First-principles data

ZnGa4ON4 (R3m), temperature: 300, grain: 20; DFT (PBEsol); lattice thermal conductivity along c at 300 K by the Boltzmann equation in PBEsol 48.45 W/(m K)